Computed values

Crystal	Case	Method	Remark	Formation energy of a shear domain wall within the FK model [eV/nm]	Formation energy of a tensile domain wall within the FK model [eV/nm]	Width of a tensile domain wall in the Frenkel–Kontorova model [nm]
bilayer of BiTeI (I-Bi-Te from the bottom) on BiTeI (Te-Bi-I from the bottom) sliding from AbC AcB to AbC BaC stacking	stacking notation starts at the bottom, capitals mark anions	rev-vdW-DF2	not checked against measurements; sensitive to the choice of valence shells	0.444	0.740	5.09
a parallel bilayer of WSi2N4 sliding from AbBcBbA BcCaCcB to AbBcBbA CaAbAaC stacking	at -4% biaxial strain, sites lettered from the bottom, anions in capitals	LDA	not checked against measurements	1.296	2.262	17.00